DFT results

free-standing brookite TiO2(100) slab with 3 cation layers, hkl relative to a 9.2 Å × 5.4 Å × 5.1 Å cell, unpassivated / LDA on r2SCAN+rVV10 geometries (remark: not checked against measurements; these methods wrongly put other TiO2 phases below rutile) / excess energy over the rutile-type (P42/mnm) bulk crystal 663.6 meV per cation / energy of the parent bulk crystal relative to bulk rutile (P42/mnm) -31.7 meV per cation